{"compound": "Mg4AlSe5", "space_group": "I4/mmm, No. 139", "method": "PET-OMAD-S (machine-learned potential)", "mean atomic volume [A^3/atom]": 20.1}
{"compound": "Sr2ZnPBi", "space_group": "P2_1/m, No. 11", "method": "MACE-MPA-0 (machine-learned potential)", "mean atomic volume [A^3/atom]": 31.7}